Computed values

slab of Si(100)-(2×1) with each dimer atom capped by one H and 1.7 caps per nm² subsequently exchanged for F, recoil ejection of F from the surface, fluorine at the very top of the slab, attached through 1 F–Si bond, recoiling perpendicularly outward, 0 K, 1.18 nm² cell by RPBE on r2SCAN geometries (remark: the same calculation in r2SCAN missed its lab check on differences between elements' cohesive energies) → unrelaxed binding energy of F (cost of removal as a neutral atom, all atoms fixed) 5.59 eV